Calculated properties

## CdPdNpO6 [P-31c]
DFT (r2SCAN) results
mean electron mass: 5.70 electron masses

## Al1 P3 Si1 [Pnma]
DFT (r2SCAN) results
mean electron mass: 0.31 electron masses

## O3 Pb2 [P2_1/c]
DFT (r2SCAN) results
mean electron mass: 1.40 electron masses

## Cu1 O2 Rb3 [P2_1/c]
DFT (r2SCAN) results
mean electron mass: 0.77 electron masses

## Al1 B2 O6 Sc1 [R-3]
DFT (r2SCAN) results
mean electron mass: 3.90 electron masses

## Cs3 F9 In2 [P-3m1]
DFT (r2SCAN) results
mean electron mass: 0.63 electron masses

## C16H14F3N5O [P2_1]
r2SCAN+rVV10 results
mean electron mass: 48.00 electron masses

## GeTaF7 [P21]
r2SCAN+rVV10 results
mean electron mass: 9.00 electron masses

## Cl1 F2 H1 Sr1 [P2_1/m]
DFT (r2SCAN) results
mean electron mass: 0.49 electron masses

## Be1 Cr1 Er3 S7 [P6_3]
DFT (r2SCAN) results
mean electron mass: 3.10 electron masses

## C14H10N6O4Zn [Cc]
r2SCAN+rVV10 results
mean electron mass: 13.00 electron masses

## Zr2RhIrBi2 [Pm]
DFT (r2SCAN) results
mean electron mass: 0.28 electron masses